Compound	Symmetry	Case	Method	Remark	Result
(110) surface of molybdenum, initially bare, with 14.3 fluorine atoms added per square nanometer	-	recoil ejection of F from the surface, kick along the outward normal to the F atom, which has 2 F-Mo bonds to the surface and is outermost, 0.84 nm² cell at 0 K	r2SCAN	-	mean length of its F-Mo bonds to the surface (before the kick) 2.09 Å; Bader charge of the kicked F (before the kick) -0.62 e; mean Bader charge of the Mo bonded to it (before the kick) 0.62 e
elementary step Ru(C$_6$H$_6$)(chd)(ads) → Ru(cyclo[CCHCHCHCHCH])(chd)(ads) + H(ads) on CO-precovered Ru(0001) (3.8 CO per nm²)	-	1.59 nm² cell, chd: 1,3-cyclohexadiene	harmonic transition-state theory on rev-vdW-DF2	this method missed its lab check on clean surfaces' barriers; an adsorbate's ring lies on the surface, and has nearly left its metal	log10 of the backward rate constant in s⁻¹ (300 °C, per site at unit coverages) -14.9
amorphous oxide with a metal composition of In:Ga:Zn = 1:4:1	-	Ga atom (bonded to 4 O; 3.38 Å from the defect) at an O vacancy with one H 2.5 Å away (charge +1; as H on metal; the missing O was bonded to 3 Ga; the metals nearest to the vacant site are Ga at 1.8 Å, Ga at 2.2 Å, Ga at 2.3 Å, Zn at 2.8 Å and Ga at 3.1 Å)	HSE06 on r2SCAN geometries	such values missed their lab check; a learned potential made the glass	quadrupole coupling C_Q of ⁷¹Ga -14.0 MHz
GaSb	F-43m	in uniaxial strain normal to (111), lateral lattice held	r2SCAN	-	stiffness of the softest long-wavelength acoustic wave (at 15% tensile strain) 4.1 GPa
bare Cu(111) surface	-	Si atom (bonded to 3 Cl, and to Cu of the surface) of intact adsorbed SiCl3, coverage 1.14 per nm²	r2SCAN on r2SCAN+rVV10 geometries	-	Bader charge of Si (ground state) 1.96 e; Bader charge of Si (with the core hole, counting its charge) 1.28 e; adsorbate's gain of Bader electrons with the core hole (which overstates the charge transfer) 0.94
aqueous half-reaction [TiOF(H2O)4]⁺ + e⁻ ⇌ [TiF(OH)2(H2O)3]	-	-	ωB97M-V/C-PCM//B3LYP-D4 with no outer waters and a literature proton hydration energy	the same calculation in ωB97M-V/SMD missed its lab check	standard reduction potential vs SHE -0.05 V
zinc blende gallium arsenide	-	Ga–O complex ($\mathrm{Ga_{As}}$–$\mathrm{O_{As}}$), charge 0, spin 1/2, about C1 symmetry, nucleus: Ga with 3 As at 2.46 to 2.50 Å and 1 Ga at 2.49 Å, 2.49 Å from the atom with the most spin	r2SCAN on HSE06 geometries	-	net spin on the atom (in its Voronoi cell) 0.081 electrons
Hf(N(CH$_3$)$_2$)2(NH$_3$)* → Hf(N(CH$_3$)$_2$)2* + NH$_3$* over Hf/N-terminated HfN(100)	-	-	r2SCAN+rVV10//rev-vdW-DF2	this method puts whole depositions too far uphill	reaction energy (each species adsorbed separately) -0.02 eV
clean (10$\bar{1}$0)-oriented GaN surface	-	C atom (bonded to O and Mo; one of 5 alike) of intact adsorbed Mo(CO)6, coverage 1.01 per nm²	r2SCAN on r2SCAN+rVV10 geometries	less sure, as electrons probably drifted into a level that the hole pulls down	Bader charge of C (with the core hole, counting its charge) 0.15 e; adsorbate's gain of Bader electrons with the core hole (which overstates the charge transfer) 0.36
H2 adsorbed on Al/Rh-terminated RhAl(110) precovered with 4.9 I per nm²	-	1.01 nm² cell	RPBE//rev-vdW-DF2	a rough estimate, and no saddle	energy to press the molecule through the layer, relative to the gas 0.68 eV
amorphous In-Ga oxide (In:Ga = 1:2)	-	In atom (bonded to 5 O at 2.10 to 2.18 Å), defect-free, quenched sample 4	r2SCAN with semicore states	such values missed their lab check, which had only other elements; a learned potential made the glass	quadrupole coupling C_Q of ¹¹⁵In 277 MHz
the intermediate in the aqueous cleavage of the Si-Si bond of SiH2(SiH3)-SiH3 (a cluster model of silicon) by HF2⁻	-	4 further explicit waters, etchant at 1 mol/L, associative path; at this point: adduct	ωB97M-V/SMD//B3LYP-D4	-	Si-Si Wiberg bond order (bond to the leaving group) 0.83; intrinsic atomic orbital charge on the central Si 0.49 e; intrinsic atomic orbital charge on the leaving Si 0.19 e; Si-F Wiberg bond order (new bond) 0.26
ordered Hf$_{0.5}$Zr$_{0.5}$O$_2$	Pc	C–Sc complex ($\mathrm{C_{O}}$–$\mathrm{Sc_{Hf}}$), polar orthorhombic phase, Hf and Zr in alternate (001) planes, charge +2, spin 1/2, on the O site with 1 Hf and 2 Zr at a mean 2.11 Å, about C1 symmetry, nucleus: Zr with 7 O at 2.09 to 2.26 Å, 3.21 Å from the atom with the most spin	r2SCAN on HSE06 geometries	the sign means little, as η is near 1	quadrupole coupling eQVzz/h of ⁹¹Zr 20.4 MHz
one Cl atom on a free-standing h-BN sheet, one layer thick, with a Stone–Wales bond-rotation defect	-	the relaxed defect's two sides differ, and one is called the upper, where it lands from above	RPBE-D3(0) on r2SCAN+rVV10 geometries	bonds of the sheet break open; new bonds form within the sheet; the atom heals the defect	net spin moment 1 μB
gas-phase dissociation SnMe3(NiPr2)⁺ → SnMe3⁺ + NiPr2	-	-	ωB97M-V//ωB97X-D3(BJ)	not checked against measurements	dissociation energy at 0 K 2.22 eV
AuAl2	Fm-3m	free-standing 1.7 nm thick (110) film, 8 atomic layers	r2SCAN	this method missed its lab check on elements' work functions	work function 4.62 eV
rutile germanium dioxide	P4$_2$/mnm	N–vacancy complex ($\mathrm{N_{O}}$–$\mathrm{V_{O}}$), charge 0, spin 1/2, about C2v symmetry, nucleus: O with 3 Ge at 1.87 to 1.93 Å, 1.87 Å from the atom with the most spin, mean of 4 alike	DD-PBE0 on HSE06 geometries	this charge is never the stable one	isotropic ¹⁷O hyperfine coupling a -43.1 MHz; axial ¹⁷O hyperfine coupling b (A∥ = a + 2b) -5.73 MHz; quadrupole coupling eQVzz/h of ¹⁷O 7.72 MHz; net spin on the atom (in its Voronoi cell) 0.043 electrons
3C-SiC	F-43m	C on Si's site next to O on C's site, 3C polytype, charge +1, spin 1/2, about C3v symmetry, nucleus: C with 4 Si at 1.87 to 1.89 Å, 3.55 Å from the atom with the most spin, mean of 3 alike	DD-PBE0 on HSE06 geometries	-	isotropic ¹³C hyperfine coupling a 8.78 MHz; axial ¹³C hyperfine coupling b (A∥ = a + 2b) 0.20 MHz; net spin on the atom (in its Voronoi cell) 0.001 electrons
hexagonal hafnium	P6$_3$/mmc	Ta diffusion via vacancies, on Hf's site, paired with a vacancy of Hf	RPBE on r2SCAN geometries	not checked against measurements	migration barrier (within the (001) plane) 1.01 eV; upper bound on the migration barrier (in all three dimensions) 1.11 eV; top of the highest hop in which the guest moves (above the lowest guest-vacancy pair) 1.01 eV; solute-vacancy binding energy (positive if they attract) 0.07 eV
m-hafnium oxide	-	F–Lu complex ($\mathrm{F_{O}}$–$\mathrm{Lu_{Hf}}$), charge +1, spin 1/2, on the O site with 3 Hf at a mean 2.08 Å, about C1 symmetry, nucleus: Hf with 7 O at 2.06 to 2.18 Å, 2.13 Å from the atom with the most spin	DD-PBE0 on HSE06 geometries	-	net spin on the atom (in its Voronoi cell) -0.018 electrons
amorphous In-Ga-O with In:Ga = 1:5	-	O atom (neighbours Ga at 1.77 Å (which has 4 O), Ga at 1.82 Å (3 O); 2.96 Å from the defect) at an O vacancy (charge 0; the missing O was bonded to 3 Ga; nearest metals Ga at 1.5 Å, Ga at 1.5 Å, Ga at 3.4 Å, Ga at 3.7 Å and Ga at 3.7 Å)	HSE06 ΔSCF on r2SCAN geometries	not checked against measurements; a learned potential made the glass; includes a lasting rearrangement of the glass	core-level O 1s binding-energy shift (relative to its element's mean in the defect-free film) -1.47 eV
single O adatom on one-layer MoSe$_2$	-	-	r2SCAN+rVV10	-	distance to the nearest Mo atom (at its lowest site) 1.98 Å; height above the clean surface's outermost atom (at its lowest site) -1.66 Å; Bader charge (at its lowest site) -1.13 e; magnitude of its Hirshfeld spin moment (at its lowest site) 0.00 μB
hydrogen interstitial defect in a-In-W-O, In/W = 5/1	-	charge -1, with H bonded to In at 1.78 Å, In at 2.16 Å, and 2.68 Å from the nearest O	r2SCAN	a learned potential made the glass; this method's wavenumbers just missed their lab check	highest harmonic wavenumber of H 1581 cm-1; Bader charge of H -0.42 e
amorphous In-Ga-O with In:Ga = 2:1	-	O atom (bonded to 3 In and 1 Ga; 2.97 Å from the defect) at interstitial H (charge -1; as a hydroxyl; nearest metals Ga at 2.6 Å, In at 2.7 Å, In at 2.7 Å, In at 2.8 Å and Ga at 3.0 Å)	r2SCAN	such values missed their lab check; a learned potential made the glass; it may ionize in a larger cell; metals trap two of the electrons, and in HSE06 such forms are almost never as stable as charge +1	quadrupole coupling C_Q of ¹⁷O -2.90 MHz; field-gradient asymmetry η 0.63